{"formula": "Al₄Ag", "sg": "R3̄m, rhombohedral", "xc": "r2SCAN meta-GGA", "lattice constant a [Å]": 2.873, "lattice constant c [Å]": 33.97, "density [g/cm³]": 4.426, "mean distance to the nearest neighbour [Å]": 2.804, "shortest distance from Ag to its first shell of neighbours [Å]": 2.814, "longest distance from Ag to its first shell of neighbours [Å]": 2.873}